Simulation summary

Crystal & Case & Functional & Remark & Result \\
\hline
α-cristobalite SiO2(101) with 4.9 single silanols per nm² & band of the bend of OH bonded to Si (the higher in wavenumber of 2 such; one mode per cell) at the reacting site before the step Zn-O-H* + Hf(NMe2)4 → Zn-O-Hf(NMe2)3* + HNMe2 (earlier: ZnMe2 binds at O-H and loses Me as CH4, then H2O replaces the grafted group's Me with OH, releasing CH4), 1.6 nm² cell & rev-vdW-DF2 & not checked against measurements & absolute IR intensity A per cell (E-field perpendicular to the surface) 15 km/mol \\
(0001) face of beta-Si$_{3}$N$_{4}$ carrying 6.0 NH$_{2}$ sites and 6.0 NH sites per nm² & band of the bend of NH bonded to Hf and Si (one mode per cell) at the reacting site before the step N-Hf(NH2)(NEtMe)2* + NH3 → N-Hf(NH2)2(NEtMe)* + HNEtMe (earlier: Hf(NEtMe)4 binds at N-H and loses NEtMe as HNEtMe, then NH3 replaces the grafted group's NEtMe with NH2, releasing HNEtMe), 1.5 nm² supercell & PBEsol & not checked against measurements; rough, from few k-points & IR band intensity per simulation cell (sum over both field directions parallel to the surface) 150 km/mol \\
otherwise H-passivated (110) surface of Si & band of the bend of SiH bonded to three Si (the higher in wavenumber of 2 such; one mode per cell) beside the reacting site before the step SiH3CH3(g) → SiH2CH3* + H* (at two bonded surface atoms (bare Si and bare Si)), 1.3 nm² supercell & PBEsol & not checked against measurements & absolute IR intensity A per cell (E-field perpendicular to the surface) 0.2 km/mol \\
Mo(110) with no preadsorbed species & band of the umbrella of CH3 bonded to C (mixed with the antisymmetric deformation of CH3 bonded to C; the higher in wavenumber of 2 such; one mode per cell) at the reacting site after the step ZnEt2 → ZnEt* + Et*, 1.1 nm² supercell & r2SCAN+rVV10 & not checked against measurements; the product may have lower forms & absolute IR intensity A per cell (E-field perpendicular to the surface) 2.3 km/mol \\
amorphous InGaZnO4 with 6.9 OH per nm² & band of the Ga-O stretch of OH bonded to Ga (one mode per cell) at the reacting site after the step O-H* + SiMe3(NMe2) → O-SiMe3* + HNMe2, 1.2 nm² cell & r2SCAN+rVV10 & not checked against measurements; one small patch, and a learned potential made the glass; the product may have lower forms & absolute IR intensity A per cell (E-field perpendicular to the surface) 9.2 km/mol \\
TiN(111):O (full layer at next-N sites) with H on 1 in 3 O & band of the antisymmetric Ti-O stretch of OH bonded to three Ti (2 modes per cell) at the reacting site before the step O-H* + SiMe3(NMe2) → O-SiMe3* + HNMe2, 0.9 nm² supercell & r2SCAN+rVV10 & not checked against measurements; an idealized termination; less sure, as it couples to atoms that were held & absolute IR intensity A per cell (E-field perpendicular to the surface) 0.0 km/mol \\
Ru(0001) covered by a quarter monolayer of hcp-hollow O in a (2×2) structure & band of the bend of CH bonded to two C and Ru (the 3rd highest in wavenumber of 7 such; 2 modes per cell) at the reacting site after the step RuCp2 → Ru(C5H5)* + C5H5*, 1.0 nm² supercell & r2SCAN+rVV10 & not checked against measurements; the product may have lower forms & absolute IR intensity A per cell (E-field perpendicular to the surface) 0.0 km/mol \\
amorphous HfO$_{2}$ surface carrying 6.7 × 10¹⁴ OH/cm² & band of the antisymmetric Hf-O stretch of OH bonded to two Hf (the lower in wavenumber of 2 such; one mode per cell) at the reacting site before the step O-HfCl3* + H2O → O-HfCl2(OH)* + HCl (earlier: HfCl4 binds at O-H and loses Cl as HCl), 1.2 nm² supercell & rev-vdW-DF2 & not checked against measurements; one small patch, and a learned potential made the glass & absolute IR intensity A per cell (E-field perpendicular to the surface) 25 km/mol \\
hydroxylated (0001) surface of α-Al$_{2}$O$_{3}$ at a bridging OH coverage of 15.3 nm⁻² & band of the O-H stretch of hydrogen-bonded OH bonded to two Al (one mode per cell) at the reacting site before the step O-H* + Si(nPr)Cl3 → O-Si(nPr)Cl2* + HCl, 1.4 nm² supercell & rev-vdW-DF2 & not checked against measurements & absolute IR intensity A per cell (E-field perpendicular to the surface) 0.2 km/mol \\